{"formula": "Li4Cu3CrO8", "sg": "R-3m", "xc": "DFT (r2SCAN)", "effective mass of electrons [m₀]": 1.60}
{"formula": "high-pressure cesium pentaborate", "xc": "DFT (r2SCAN)", "effective mass of electrons [m₀]": 0.56}
{"formula": "NaAuThSe₃", "sg": "Cmcm", "xc": "r2SCAN+rVV10", "effective mass of electrons [m₀]": 0.27}
{"formula": "CaPb₂O₂Br₂", "sg": "C2/m", "xc": "r2SCAN+rVV10", "effective mass of electrons [m₀]": 0.47}
{"formula": "alpha-tellurium dioxide", "sg": "P4₁2₁2", "xc": "DFT (r2SCAN)", "effective mass of electrons [m₀]": 1.10}
{"formula": "K₂ReO₃", "sg": "P6₃/mcm", "xc": "DFT (r2SCAN)", "effective mass of electrons [m₀]": 23.00}
{"formula": "Ca₃BiP", "sg": "P4/mbm", "xc": "r2SCAN+rVV10", "effective mass of electrons [m₀]": 0.25}
{"formula": "CsC₄O₂N₂H₃S", "sg": "C2/m", "xc": "DFT (r2SCAN)", "effective mass of electrons [m₀]": 5.40}
{"formula": "Ca(OH)At", "sg": "C2/m", "xc": "DFT (r2SCAN)", "effective mass of electrons [m₀]": 0.27}
{"formula": "C₈H₈Br₂N₂O₃", "sg": "Cc", "xc": "r2SCAN+rVV10", "effective mass of electrons [m₀]": 14.00}
{"formula": "C₂₂H₃₄Al₂N₂", "sg": "P1̄", "xc": "r2SCAN+rVV10", "effective mass of electrons [m₀]": 5.50}
{"formula": "LiCuNb₂O₆", "sg": "R3", "xc": "DFT (r2SCAN)", "effective mass of electrons [m₀]": 1.60}
{"formula": "Ca₅SnS₆", "sg": "C2/m", "xc": "DFT (r2SCAN)", "effective mass of electrons [m₀]": 0.47}
{"formula": "Tl₃PaV₂Te₆", "sg": "C2/m", "xc": "r2SCAN+rVV10", "effective mass of electrons [m₀]": 34.00}
{"formula": "Rb₂K₃AtO₆", "sg": "C2/m", "xc": "DFT (r2SCAN)", "effective mass of electrons [m₀]": 0.80}
{"formula": "NaTlHg2Cl8", "sg": "P-1", "xc": "r2SCAN+rVV10", "effective mass of electrons [m₀]": 0.83}
{"formula": "Sr₃IrO₆", "sg": "P2₁/c", "xc": "DFT (r2SCAN)", "effective mass of electrons [m₀]": 1.40}
{"formula": "Ta₃TeI₇", "sg": "P6₃mc", "xc": "r2SCAN+rVV10", "effective mass of electrons [m₀]": 1.20}
{"formula": "Sr4Te3Se", "sg": "P2/c", "xc": "r2SCAN+rVV10", "effective mass of electrons [m₀]": 0.37}
{"formula": "CoTaWO6", "sg": "P42nm", "xc": "r2SCAN+U", "effective mass of electrons [m₀]": 3.70}
{"formula": "Rb₂SnBr₂Cl₂", "sg": "I4/mmm", "xc": "r2SCAN+rVV10", "effective mass of electrons [m₀]": 0.34}
{"formula": "NaErSi₂O₆", "sg": "C2/c", "xc": "DFT (r2SCAN)", "effective mass of electrons [m₀]": 0.46}
{"formula": "CsLiSnBr6", "sg": "P312", "xc": "r2SCAN+rVV10", "effective mass of electrons [m₀]": 1.30}
{"formula": "KCeAuSe₃", "sg": "Cmcm", "xc": "r2SCAN+rVV10", "effective mass of electrons [m₀]": 45.00}